HSE06 gives AlIn2Y3 (P4/mmm) a calculated energy band gap of 0.0 eV.

r2SCAN gives AlF5Mn (Immm) a calculated energy band gap of 3.8 eV.

PBEsol predicts that AgGaPd2 (I4/mmm) has a calculated energy band gap of 0.0 eV.

LDA gives ordered In0.25Ga0.75Te0.75S0.25 (P3m1) a calculated energy band gap of 0.4 eV.

PBEsol gives ZnAg3 (Pmmm) a calculated energy band gap of 0.0 eV.

HSE06 gives AlAs4GaIn4P2 (Cm) ((001) plane strained biaxially by -0.75%) a calculated energy band gap of 1.0 eV.

DD-r²SCANH gives ordered SnSe0.5S1.5 (R-3m) ((0001) plane strained biaxially by -1.2%) a calculated energy band gap of 1.9 eV.

HSE06 predicts that Ag3CaGa (I4mm) (in the SrAg3Ga lattice) has a calculated energy band gap of 0.0 eV.

PBEsol gives Cu2GaSbSe4 (I-42m) a calculated energy band gap of 0.0 eV.

WC gives AgBiSr (P63mc) (in the CaAgBi lattice) a calculated energy band gap of 0.0 eV.

HISS gives Fe9Ge (C2/m) (at 5 GPa) a calculated energy band gap of 0.0 eV.

revPBE0 gives ordered Hg0.25Zn0.75S0.25Te0.75 (P3m1) ((10-10) plane strained biaxially by +0.8%) a calculated energy band gap of 1.2 eV.